Simulation summary

InGaZnO₄ (amorphous), Ga atom (bonded to 4 O; 3.68 Å from the defect) at an O vacancy (charge +2; the missing O was bonded to 2 In and 1 Ga; nearest metals In at 2.3 Å, Ga at 2.9 Å, In at 3.0 Å, Ga at 3.7 Å and Ga at 3.8 Å); r2SCAN (remark: not checked against measurements; a learned potential made the glass; without the cell's charged background, about 0.2 eV higher per unit of positive charge; with the core hole its sign may differ); initial-state chemical shift of the Ga 1s binding energy from its mean in the defect-free film 0.13 eV; initial-state ΔBE(Ga 1s) vs. the same atom without the defect 0.05 eV